Calculated properties

| crystal | system | theory | remark | result |
|---|---|---|---|---|
| *CH$_{2}$C(CH)OH → *CH$_{2}$C(CH)O + *H over Pt(111) | - | RPBE//rev-vdW-DF2 | not checked against measurements | reaction energy for separately adsorbed reactants and products 0.13 eV |
| reaction Mo(cyclo[CCHCHCHCH])CpCl2* → MoCpCl2* + cyclo[CCHCHCHCH]* on Mo(110) | - | r2SCAN+rVV10//rev-vdW-DF2 | this method puts whole depositions too far uphill | reaction energy for separately adsorbed reactants and products 0.48 eV |
| the reaction CH2CHCH* → CH2CHC* + H* on Si-terminated PtSi(011) (axes b < a < c) | - | r2SCAN+rVV10//rev-vdW-DF2 | not checked against measurements | reaction energy for separately adsorbed reactants and products 1.02 eV |
| scission of surface-bound CH3CH2C(O)CCHCHC into surface-bound CH3CH2CO and CCHCHC on Co(0001) | - | RPBE//rev-vdW-DF2 | not checked against measurements | reaction energy for separately adsorbed reactants and products 0.10 eV |
| hydroxylated monoclinic ZrO2(-111), with 4.5 bridging OH per nm² | reaction OH* + Hacac → acac* + H2O (Hacac = acetylacetone (enol)), 1.33 nm² cell | optB88-vdW//r2SCAN+rVV10 | not checked against measurements | energy change of reaction from isolated reactants to adsorbed products -1.45 eV; energy of the separated products relative to the separated reactants -0.40 eV; reaction energy from the separated reactants to the separated products, with the surface annealed -0.56 eV; E$_{des}$ of the gaseous product 1.05 eV |
| AlN(0001), with NH2 on three in four of the top Al atoms and NH3 on the rest | reaction N-H* + SiMe3(NMe2) → N-SiMe3* + HNMe2 (SiMe3(NMe2) = (dimethylamino)trimethylsilane), 1.00 nm² cell | ωB97M-V//r2SCAN+rVV10 | not checked against measurements; the polar slab has an unscreened field | energy change of reaction from isolated reactants to adsorbed products 0.12 eV; energy of the separated products relative to the separated reactants 0.60 eV; E$_{des}$ of the gaseous product 0.48 eV |
| elementary step CH$_{3}$N(CH$_{3}$)CCH$_{2}$* → CH$_{3}$N(CH$_{3}$)CCH* + H* at the Al/Ni-terminated (110) surface of NiAl | - | r2SCAN+rVV10//rev-vdW-DF2 | not checked against measurements | reaction energy for separately adsorbed reactants and products 0.08 eV |
| bare Cu(111) | reaction HfCp(NMe2)3 → Hf(NMe2)3* + C5H5* (HfCp(NMe2)3 = (cyclopentadienyl)tris(dimethylamido)hafnium), 0.88 nm² cell | optB88-vdW//r2SCAN+rVV10 | not checked against measurements | reaction energy from the separated reactants to the adsorbed products, with the surface annealed -1.39 eV |
| Al(CH$_{3}$CH(CH$_{2}$)CH$_{3}$)2* + CuI* → Al(CH$_{3}$CH(CH$_{2}$)CH$_{3}$)2I* + Cu* on the Al-terminated θ-CuAl$_{2}$(001) surface | - | r2SCAN+rVV10//rev-vdW-DF2 | this method puts whole depositions too far uphill; the surface itself rearranges | reaction energy for separately adsorbed reactants and products -0.13 eV |
| H-terminated Si(100)-(2×1), one H per dimer atom | etch step F2(g) → F (on a further Si and a further Si) + F (on the site's own Si), with the surface's Si-Si parted (the first reaction of F2 near the Si-Si dimer bond of (*Ge)2(*SiH)SiH; Ge in place of two of the site's Si neighbours), 1.18 nm² surface cell | rev-vdW-DF2//r2SCAN+rVV10 | not checked against measurements | energy of reaction, separated reactants to product -5.91 eV |
| bare Ru(0001) | reaction [C2H5O]* + HfCl4 → Cl* + [C2H5O]HfCl3* at a full inhibitor layer of ethanol (bound by EtOH → C2H5O* + ½ H2; 5.7 per nm²), less one molecule per cell,, 1.57 nm² cell | optB88-vdW//r2SCAN+rVV10 | not checked against measurements | energy change of reaction from isolated reactants to adsorbed products -2.69 eV |
| clean tungsten (110) surface | reaction ZrCp(NMe2)3 → C11H22N3Zr* + H* (by C-H scission; ZrCp(NMe2)3 = (cyclopentadienyl)tris(dimethylamido)zirconium), 1.13 nm² supercell | RPBE//r2SCAN+rVV10 | not checked against measurements | energy change of reaction from isolated reactants to adsorbed products -0.51 eV |